gaseous InMe2(CH2Ph)⁻, doublet, anion of: (benzyl)dimethylindium / ωB97X-D3(BJ) / zero-point energy EZP: 5.087 eV
non-crystalline SiO2 with free OH at an areal density of 1.4 nm⁻², etch step (*O)3SiF + HF(g) + H2O(g) → (*O)2SiF2 + *OH + H2O(g) (HF breaking the Si-O back bond, with H2O as the proton's relay), at the silicon atom that originally has one 1.58 Å Si-F bond and 1.62, 1.64 and 1.66 Å Si-O bonds, losing the 1.66 Å bond, 1.45 nm² per cell / HSE06-D3(BJ)//r2SCAN+rVV10 with a ωB97M-V cluster correction (remark: r2SCAN+rVV10 missed its lab check on barriers; a lower adsorbed state, with the proton already passed, may exist; one patch of a glass that a learned potential made; one site of one small amorphous model; the surface is metastable, as it has a lower form) / energy barrier from the adsorbed reactants to the transition state: 0.44 eV
reaction of adsorbed NH with adsorbed O to give adsorbed OH and adsorbed N on the Al-terminated (110) surface of Al3Ti / r2SCAN+rVV10//rev-vdW-DF2 (remark: the same calculation in rev-vdW-DF2 missed its lab check; the top lies below the separated reactants or products) / transition-state energy relative to the separately adsorbed reactants: 1.14 eV
amorphous In-Ga oxide (In:Ga = 2:1), In atom (bonded to 5 O; 2.11 Å from the defect) at an O vacancy (charge +2; the missing O was bonded to 3 In and 1 Ga; nearest metals In at 2.1 Å, Ga at 2.1 Å, In at 2.4 Å, In at 2.7 Å and Ga at 3.1 Å) / HSE06 on r2SCAN geometries (remark: such values missed their lab check, which had only other elements; a learned potential made the glass) / nuclear quadrupole interaction constant C_Q(¹¹⁵In): 360 MHz
gaseous HNO3, name: nitric acid / binary-encounter-Bethe (BEB) theory on Hartree-Fock orbitals with an ωB97M-V threshold / peak electron-impact TICS: 5.41 Å²
C (Fd-3m), Li_i migration, path: the lowest for long-range travel, charge +1 / HSE06 (remark: the same calculation in r2SCAN missed its lab check) / lowest principal component of the activation elastic dipole tensor, transition state minus the orientation average of the ground state (positive if the crystal expands): -9.0 eV / second-largest eigenvalue of the migration dipole tensor P_sad − ⟨Pgs⟩, ground state averaged over its orientations, positive sign for dilation: 9.9 eV / largest principal value of the saddle-point elastic dipole tensor relative to the orientationally averaged ground-state dipole tensor (positive for lattice expansion): 9.9 eV
(111) face of iridium with one ruthenium atom incorporated substitutionally in its first atomic layer / rev-vdW-DF2 / vertical position of Ru above the clean surface's outermost atoms: -0.03 Å / shift of Ru from its lattice site: 0.03 Å / nearest-neighbor Ru–Ir distance: 2.65 Å / partial charge on Ru from Bader analysis: 0.28 e / max. host atom displacement: 0.02 Å
W(110) (clean surface), reaction [C4H7O]* + HfCp2Me2 → Me* + [C4H7O]Hf(C5H5)2Me* (HfCp2Me2 = bis(cyclopentadienyl)dimethylhafnium) at a full inhibitor layer of butanal (bound by butanal → C4H7O* + ½ H2; 4.0 per nm²), less one molecule per cell,, in-plane cell area 1.48 nm², pressure of the gas 10 Pa / transition-state theory on r2SCAN+rVV10 (remark: not checked against measurements; the product can fall back, so it assumes a further step that takes 1 s; with estimated vibrations) / log10(r_net / s⁻¹) per site at 150 °C, competing reactions neglected: -4.5 / log10(r_net / s⁻¹) per site at 250 °C, competing reactions neglected: -4.3 / log10(r_net / s⁻¹) per site at 350 °C, competing reactions neglected: -4.7
zinc blende Al0.83Sc0.17N doped with 33.3% Ga on the cation sites, stress-free, Al24Ga16Sc8N48 SQS supercell, one configuration / r2SCAN (remark: not checked against measurements) / relative energy with respect to the wurtzite phase: 57.1 meV per formula unit
AlSb (F-43m), germanium on the aluminum site / DD-RSH-CAM (remark: spin-orbit coupling matters here, and is left out; this method missed its lab check) / (+1/0) CTL above the VBM: 1.23 eV / (+1/0) CTL below the CBM: 0.56 eV / (0/−1) CTL above the VBM: 1.54 eV / (0/−1) CTL below the CBM: 0.25 eV
amorphous indium gallium zinc oxide with an atomic ratio of In:Ga:Zn = 5:1:3, O atom (bonded to 3 In and 1 Zn; 3.48 Å from the defect) at an O vacancy (charge 0; the missing O was bonded to 2 In and 1 Zn; nearest metals In at 1.4 Å, In at 2.1 Å, Zn at 2.2 Å, In at 3.2 Å and Zn at 3.3 Å) / r2SCAN (remark: not checked against measurements; a learned potential made the glass; with the core hole its sign may differ) / initial-state contribution to the O 1s binding energy shift from the average over O atoms in the defect-free film: -0.08 eV / initial-state ΔBE(O 1s) vs. the same atom without the defect: -0.02 eV
rearranged WH2F4⁺ → WHF4 + H⁺ (gas phase) / ωB97M-V//ωB97X-D3(BJ) (remark: not checked against measurements) / dissociation energy D_0: 6.71 eV
acid dissociation equilibrium C3H7NO2 ⇌ H⁺ + C3H6NO2⁻ in aqueous solution, ligand, in any protonation state: β-alaninate / PBE0-D3(BJ)/SMD//B3LYP-D4 with 12 explicit outer waters (remark: the method's mean absolute error on like measurements is 1.6 log units) / acid dissociation exponent at 25 °C: 8.4
the gas-phase ion-pair formation e⁻ + SeH(NCO) → SeH⁺ + NCO⁻ + e⁻ / r2SCAN-D4//ωB97X-D3(BJ) (remark: not checked against measurements) / reaction threshold energy from thermochemistry at 0 K: 8.87 eV
β-Si3N4(0001) with 6.0 OH and 6.0 NH per nm², HfI4 adsorbed, 1.50 nm² cell / r2SCAN+rVV10 (remark: includes a surface proton's move; the slab has a lower form) / minimum Hf(molecule)–O(surface) distance: 1.93 Å / maximum Hf-I bond elongation upon adsorption: 7 % / Bader charge of the adsorbate: -0.08 e
Al(CH3)3 adsorbed on the bare Ni(111) surface, associative (non-dissociative) adsorption at 1.20 nm⁻² / vdW-DF2 (remark: at best metastable, as a reacted form is lower in r2SCAN+rVV10) / min. d(C–Ni), adsorbate C to surface Ni: 2.10 Å